Simulation summary

We ran r2SCAN on an In atom (bonded to 6 O; 3.84 Å from the defect) at an O vacancy holding one H (charge +1; as H on metal; the missing O was bonded to 2 In, 1 Ga and 1 Zn; nearest metals Ga at 2.0 Å, Zn at 2.2 Å, In at 2.4 Å, In at 2.6 Å and In at 2.8 Å) in amorphous phase of In-Ga-Zn-O with 4:1:1 cation stoichiometry (remark: not checked against measurements; a learned potential made the glass; without the cell's charged background, about 0.2 eV higher per unit of positive charge; with the core hole its sign may differ) and found that its initial-state ΔBE(In 1s) vs. the In mean in the defect-free film is 0.33 eV and its initial-state In 1s core-level binding energy shift relative to the same atom in the defect-free structure is 0.04 eV.
We ran RPBE//rev-vdW-DF2 on the splitting of surface-bound MoO((CH3)3CN) into surface-bound MoO and (CH3)3CN fragments on the (111) face of molybdenum and found that its ETS − EIS, with the adsorbed reactant as initial state is 1.15 eV.
When 2H-WS2 (P63/mmc) with Cl on 1.56% of the S sites (5.7×10²⁰ cm⁻³) (bulk layered crystal, periodic array of neutral dopants, at the undoped r2SCAN+rVV10 lattice, no spin-orbit coupling) is calculated with r²SCAN on r²SCAN+rVV10 geometries (remark: not checked against measurements), the CBM weight on Cl is 2.4 % and the Ec(minority spin) − Ec(majority spin) is 0.012 eV.
We ran RPBE on r²SCAN geometries on silicon on an osmium site at an I2-type (0001) stacking fault in Os [P6_3/mmc] (remark: not checked against measurements; the reference site may not be converged) and found that its ΔE_seg (site adjacent to the fault plane, nearest position, negative = segregation favored) is -0.418 eV.
When a Ga atom (bonded to 4 O; 2.72 Å from the defect) at an O vacancy (charge +2; the missing O was bonded to 3 Ga; nearest metals Ga at 1.7 Å, Ga at 2.1 Å, Ga at 2.7 Å, Ga at 2.7 Å and In at 3.3 Å) in amorphous InGaZnO4 (cooled at 3 K/ps) is calculated with LAK on r²SCAN geometries (remark: such values missed their lab check; a learned potential made the glass; includes a lasting rearrangement of the glass), the ⁷¹Ga C_Q is -11.0 MHz.
When the reaction Ru(C6H6)(chd) → Ru(C6H6)* + chd (Ru(C6H6)(chd) = (benzene)(1,3-cyclohexadiene)ruthenium) on Cu2O(100) slab with 5.6 bridge-bonded OH per nm² (native Cu oxide model) (in-plane cell area 1.43 nm²) is calculated with optB88-vdW//r²SCAN+rVV10 (remark: not checked against measurements), the ΔEr for non-interacting reactants going to non-interacting products is 1.50 eV.
When an isolated Pt atom on suspended single-layer h-BN containing a V_B, strained 4% biaxially in tension is calculated with HSE06+rVV10 on r²SCAN+rVV10 geometries (remark: the same calculation in r2SCAN+rVV10 missed its lab check), the E_ads at the most favorable site, referenced to the isolated atom, positive for binding is 7.30 eV, the energy at the penetration transition state, referenced to the free atom is -6.56 eV, the energy relative to an adatom on the pristine sheet at its deepest site is -5.46 eV and the ETS for penetration vs. adatom on the pristine sheet is -4.72 eV.
When a single gas-phase pair of neutral F and Si atoms (lowest-energy state found, with respect to the isolated atoms) is calculated with scalar-relativistic ωB97M-V (remark: not checked against measurements), the interaction potential at an internuclear distance of 0.8 Å is 73.58 eV, the interaction potential at an internuclear distance of 0.9 Å is 38.32 eV, the interaction potential at an internuclear distance of 1 Å is 18.02 eV, the interaction potential at an internuclear distance of 1.1 Å is 6.503 eV, the interaction potential at an internuclear distance of 1.2 Å is 0.078 eV and the interaction potential at an internuclear distance of 1.3 Å is -3.403 eV.